{"formula": "Co3Rh3Ir3VTa2", "sg": "#2", "xc": "r2SCAN meta-GGA", "formation energy [eV atom⁻¹]": -0.42}
{"formula": "Hf4Ta4Mn3Ru5 intermetallic", "sg": "#215", "xc": "r2SCAN meta-GGA", "formation energy [eV atom⁻¹]": -0.45}